a slab model of the tetragonal HfO$_{2}$ (101) surface (P42/nmc, free-standing, 6 cation layers) (indexed on a 3.6 × 3.6 × 5.2 Å cell, with 2 H2O taken up on each face, doped with 2 N for O and 1 O vacancy per 45 Å² cell, dopants in the second cation layer at the face with the lower vacuum level before doping) was studied in r²SCAN+rVV10 (remark: not checked against measurements; includes the doped film's leaving its phase; sensitive to the arrangement of H; the k-mesh can miss a band edge), where its surface ionization energy, face with the higher undoped-film vacuum level equals 6.93 eV, its IE on the side of the slab with the lower vacuum level before doping equals 6.67 eV, its E$_{A}$ at the face with the higher vacuum level prior to doping equals 3.10 eV, its E$_{A}$ at the face with the lower vacuum level prior to doping equals 2.84 eV and its computed E$_{g}$ (counting any surface states) equals 3.83 eV.
Within one-shot HSE06 on r²SCAN+rVV10 orbitals and geometries, an unsupported 6-cation-layer (010) slab cleaved from ferroelectric o-ZrO$_{2}$ (Pca21) (polarization along the c axis, 2×1 cell, bare, 1 Zr replaced by Si per 54 Å² cell, dopants in the second cation layer) (remark: not checked against measurements; the k-mesh can miss a band edge) is found to have an IE (dopant-side face) of 8.46 eV, an E$_{vac}$ − E$_{VBM}$ at the far surface of 8.77 eV, a χ (dopant-side surface) of 3.27 eV, a far-side electron affinity of 3.58 eV and a computed E$_{g}$ (counting any surface states) of 5.19 eV.
a free-standing Hf$_{0.5}$Zr$_{0.5}$O$_{2}$ slab (parent phase: monoclinic P21/c, orientation: ($\bar{1}$11), cation layers: 6) (Hf and Zr in alternate planes, 2×1 cell, bare, doped with 2 La for Hf and 1 O vacancy per 88 Å² cell, dopants in the outermost cation layer) was studied in one-shot HSE06 on r²SCAN+rVV10 orbitals and geometries (remark: not checked against measurements; the k-mesh can miss a band edge), where its IE (dopant-side face) equals 6.76 eV, its E$_{vac}$ − E$_{VBM}$ at the far surface equals 7.59 eV, its χ (dopant-side surface) equals 1.61 eV, its far-side electron affinity equals 2.44 eV and its computed E$_{g}$ (counting any surface states) equals 5.15 eV.
free-standing GeO$_{2}$ in the rutile structure (P42/mnm, (110) slab, thickness = 6 cation layers) (2×1, bare, 1 Hf for Ge per cell (36 Å²), dopants in the middle layers of the film) was studied in r²SCAN+rVV10 (remark: not checked against measurements; the k-mesh can miss a band edge), where its ionization energy (IE) on the side with the higher vacuum energy equals 8.19 eV, its ionisation energy I measured to the lower of the slab's two vacuum levels equals 8.16 eV, its electron affinity χ on the side with the higher vacuum level equals 6.01 eV, its electron affinity χ at the face with the lower vacuum level equals 5.98 eV and its computed E$_{g}$ (counting any surface states) equals 2.18 eV.